Computed values

We ran DFT (r2SCAN) on S diffusion in bulk bcc Mo (remark: this method missed its lab check) and found that its migration barrier of the S interstitial or interstitialcy is 0.31 eV.